DFT results

Task: estimate the r2SCAN result for La$_2$Pd$_2$Pt [Immm].
Answer: mean Bader basin volume (La) 21.3 Å³, mean Bader basin volume (Pd) 22.8 Å³ and mean Bader basin volume (Pt) 26.8 Å³

Task: estimate the r²SCAN+rVV10 result for Y$_2$RhBi [P2$_1$/m].
Answer: mean Bader basin volume (Y) 16.7 Å³, mean Bader basin volume (Rh) 30.0 Å³ and mean Bader basin volume (Bi) 37.3 Å³

Q: What does r2SCAN give for Ti2Pt8Ge [Immm]?
A: The mean Bader basin volume (Ti) is 8.9 Å³, the mean Bader basin volume (Pt) is 17.9 Å³ and the mean Bader basin volume (Ge) is 10.3 Å³.

Task: estimate the r2SCAN result for La$_{12}$Ni$_2$Ir$_5$ [C2/m].
Answer: mean Bader basin volume (La) 26.4 Å³, mean Bader basin volume (Ni) 24.9 Å³ and mean Bader basin volume (Ir) 37.5 Å³

Q: What does r²SCAN+U give for SrCrTi(PO$_4$)$_3$ [R3c]?
A: The mean Bader basin volume (Sr) is 18.8 Å³, the mean Bader basin volume (Cr) is 7.6 Å³, the mean Bader basin volume (Ti) is 6.8 Å³, the mean Bader basin volume (P) is 2.8 Å³ and the mean Bader basin volume (O) is 15.8 Å³.

Q: What does r2SCAN give for Hf$_3$V$_2$Al$_6$ [Pmmn]?
A: The mean Bader basin volume (Hf) is 16.7 Å³, the mean Bader basin volume (V) is 14.6 Å³ and the mean Bader basin volume (Al) is 18.3 Å³.

Task: estimate the r2SCAN result for Sc$_3$Mg$_4$Al [Immm].
Answer: mean Bader basin volume (Sc) 16.1 Å³, mean Bader basin volume (Mg) 22.0 Å³ and mean Bader basin volume (Al) 39.4 Å³

Task: estimate the r2SCAN result for Hg2Ta2F11 [C2/c].
Answer: mean Bader basin volume (Hg) 28.9 Å³, mean Bader basin volume (Ta) 8.8 Å³ and mean Bader basin volume (F) 15.7 Å³

Q: What does r²SCAN+rVV10 give for Pb$_3$WO$_6$ [P2$_1$/c]?
A: The mean Bader basin volume (Pb) is 25.4 Å³, the mean Bader basin volume (W) is 9.1 Å³ and the mean Bader basin volume (O) is 14.1 Å³.

Q: What does r2SCAN give for Al$_2$SnO$_5$ [Cmcm]?
A: The mean Bader basin volume (Al) is 3.3 Å³, the mean Bader basin volume (Sn) is 10.4 Å³ and the mean Bader basin volume (O) is 14.1 Å³.

Task: estimate the r2SCAN result for K$_3$BiOs$_2$O$_9$ [P-3m1].
Answer: mean Bader basin volume (K) 16.6 Å³, mean Bader basin volume (Bi) 16.2 Å³, mean Bader basin volume (Os) 10.1 Å³ and mean Bader basin volume (O) 13.0 Å³

Task: estimate the r2SCAN result for Hf$_4$V$_2$In$_5$ [P2/m].
Answer: mean Bader basin volume (Hf) 18.0 Å³, mean Bader basin volume (V) 16.7 Å³ and mean Bader basin volume (In) 25.5 Å³

Task: estimate the r²SCAN+U result for La$_2$FeAlO$_6$ [R-3].
Answer: mean Bader basin volume (La) 17.1 Å³, mean Bader basin volume (Fe) 7.1 Å³, mean Bader basin volume (Al) 3.1 Å³ and mean Bader basin volume (O) 11.9 Å³

Q: What does r2SCAN give for SrCa$_3$Pd [Amm2]?
A: The mean Bader basin volume (Sr) is 30.7 Å³, the mean Bader basin volume (Ca) is 32.6 Å³ and the mean Bader basin volume (Pd) is 55.8 Å³.

Task: estimate the r2SCAN result for HfCrAl$_5$ [P4/mmm].
Answer: mean Bader basin volume (Hf) 16.4 Å³, mean Bader basin volume (Cr) 20.4 Å³ and mean Bader basin volume (Al) 16.5 Å³

Task: estimate the r²SCAN+rVV10 result for KNaGa$_2$Cl$_8$ [R-3].
Answer: mean Bader basin volume (K) 23.6 Å³, mean Bader basin volume (Na) 9.3 Å³, mean Bader basin volume (Ga) 10.9 Å³ and mean Bader basin volume (Cl) 32.3 Å³